First-principles data

Calculations on Cd2SeTe [P-4m2] (under uniaxial strain of -2.25% in the [001] direction) with LMBJ yield a theoretical E_g^dir of 1.665 eV.
With revTPSS, we obtain for Ba3S2Se [P-3m1] (on the lattice of Pb3S2Se) a theoretical E_g^dir of 1.600 eV.
With HLE17, we obtain for Cd4Zn2SeS3Te2 [C2] a theoretical E_g^dir of 1.386 eV.
Calculations on K2AgSbO4 [I-4] (+2% biaxial strain in the (001) plane) with vdW-DF3-opt2 yield a theoretical E_g^dir of 0.726 eV.